Computed values

Task: estimate the PBEsol+D3(BJ) result for a N dopant on an O site in alpha-LiAlO₂ in R-3m, no. 166 (under -0.75% of biaxial strain in the (0001) plane ({111} on the underlying cubic axes), 1 in 14).
Answer: M_tot per cell 1 μ_B and maximum spin magnetic moment on a single atom 0.656 μ_B